| Formula | Symmetry | Functional | Direction-averaged ρλ [10⁻¹⁶ Ω m²] | ρλ figure of merit for basal-plane transport [10⁻¹⁶ Ω m²] | Bulk resistivity × MFP, c direction [10⁻¹⁶ Ω m²] |
|---|---|---|---|---|---|
| AlB2-type CrB2 | P6/mmm | PBEsol | 5.938 | 6.966 | 4.585 |